{"compound": "tetragonal Ba₃GaO₅", "space_group": "I4/mcm, No. 140", "method": "MACE-MPA-0 (machine-learned potential)", "GH [GPa]": 20.52, "VRH Young's modulus [GPa]": 55.43, "single-crystal elastic constant C11 [GPa]": 85.92, "single-crystal elastic constant C12 [GPa]": 50.70, "single-crystal elastic constant C13 [GPa]": 46.93, "single-crystal elastic constant C33 [GPa]": 96.39}
{"compound": "tetragonal V₄Fe₃Co₃Al₂", "space_group": "I4/mmm, No. 139", "method": "MACE-MPA-0 (machine-learned potential)", "GH [GPa]": 63.69, "VRH Young's modulus [GPa]": 170.1, "largest normal-mode wavenumber at the simulation cell's Brillouin-zone center [cm⁻¹]": 364.4, "Hill-averaged Poisson ratio": 0.336, "vL (polycrystal) [km s⁻¹]": 6.037, "aggregate shear-wave velocity VS [km s⁻¹]": 3.003}
{"compound": "BaCaS2", "space_group": "R-3m", "method": "PBEsol", "GH [GPa]": 30.91, "VRH Young's modulus [GPa]": 77.52, "single-crystal elastic constant C11 [GPa]": 87.97, "single-crystal elastic constant C12 [GPa]": 29.83, "single-crystal elastic constant C13 [GPa]": 37.10}
{"compound": "tetragonal ZrGa₂Si", "space_group": "P4/mmm, No. 123", "method": "PET-MAD-S 1.6 (machine-learned potential)", "GH [GPa]": 23.91, "VRH Young's modulus [GPa]": 65.71, "single-crystal elastic constant C11 [GPa]": 151.6, "single-crystal elastic constant C12 [GPa]": 70.32, "single-crystal elastic constant C13 [GPa]": 76.22, "single-crystal elastic constant C33 [GPa]": 82.82}
{"compound": "hexagonal Ni₆Ge₂Si", "space_group": "P6̄, No. 174", "method": "MACE-MPA-0 (machine-learned potential)", "GH [GPa]": 68.82, "VRH Young's modulus [GPa]": 183.4, "single-crystal elastic constant C11 [GPa]": 289.5, "single-crystal elastic constant C12 [GPa]": 153.6, "single-crystal elastic constant C13 [GPa]": 148.0, "single-crystal elastic constant C33 [GPa]": 199.5}
{"compound": "hexagonal Hf₆SeS₅", "space_group": "P6̄2m, No. 189", "method": "PET-MAD-S 1.6 (machine-learned potential)", "GH [GPa]": 104.2, "VRH Young's modulus [GPa]": 255.7, "largest normal-mode wavenumber at the simulation cell's Brillouin-zone center [cm⁻¹]": 355.5, "energy of mixing ΔE_mix (reference states: HfSe and HfS, both in space group P63/mmc) [meV atom⁻¹]": 9.992, "Hill-averaged Poisson ratio": 0.227, "vL (polycrystal) [km s⁻¹]": 5.302}
{"compound": "chalcopyrite BeGeN₂", "method": "PET-OMat-S (machine-learned potential)", "GH [GPa]": 138.5, "VRH Young's modulus [GPa]": 334.2, "single-crystal elastic constant C11 [GPa]": 306.3, "single-crystal elastic constant C12 [GPa]": 130.8, "single-crystal elastic constant C13 [GPa]": 126.9, "single-crystal elastic constant C33 [GPa]": 328.6}
{"compound": "tetragonal CaSrSb", "space_group": "I4/mmm, No. 139", "method": "PET-OMAD-S (machine-learned potential)", "GH [GPa]": 21.82, "VRH Young's modulus [GPa]": 52.56, "single-crystal elastic constant C11 [GPa]": 51.20, "single-crystal elastic constant C12 [GPa]": 9.85, "single-crystal elastic constant C13 [GPa]": 17.14, "single-crystal elastic constant C33 [GPa]": 87.25}
{"compound": "monoclinic Bi₃SbSe₂Te₄", "space_group": "Pm, No. 6", "method": "rVV10", "GH [GPa]": 19.48, "VRH Young's modulus [GPa]": 49.10, "largest normal-mode wavenumber at the simulation cell's Brillouin-zone center [cm⁻¹]": 151.3, "energy of mixing ΔE_mix (reference states: Sb₂SeTe₂ and Bi₂SeTe₂, both in space group R3̄m) [meV atom⁻¹]": 1.104, "Hill-averaged Poisson ratio": 0.260}
{"compound": "ScRh2CuB", "space_group": "P4/mmm", "method": "PET-OMat-S (machine-learned potential)", "GH [GPa]": 50.69, "VRH Young's modulus [GPa]": 138.3, "single-crystal elastic constant C11 [GPa]": 337.0, "single-crystal elastic constant C12 [GPa]": 124.0, "single-crystal elastic constant C13 [GPa]": 76.45, "single-crystal elastic constant C33 [GPa]": 305.4}
{"compound": "Mo2PtS6", "space_group": "C2/m", "method": "r2SCAN+rVV10", "GH [GPa]": 34.46, "VRH Young's modulus [GPa]": 85.00, "Hill-averaged Poisson ratio": 0.233}
{"compound": "scheelite zirconium orthogermanate", "method": "PET-OMAD-S (machine-learned potential)", "GH [GPa]": 89.52, "VRH Young's modulus [GPa]": 236.2, "single-crystal elastic constant C11 [GPa]": 396.2, "single-crystal elastic constant C12 [GPa]": 171.2, "single-crystal elastic constant C13 [GPa]": 133.0, "single-crystal elastic constant C33 [GPa]": 314.4}